Computed values

PBEsol predicts that CsRbLi2I4 [Imm2] (-1% biaxial strain in the (100) plane) has a volume of 39.2 Å³ per atom.